DFT results

| Formula | Symmetry | Functional | Average distance from the Cd site to its 17 nearest neighbors [Å] |
|---|---|---|---|
| Cd$_{2}$Pt$_{6}$Si | C2/m | GGA-PBEsol | 3.162 |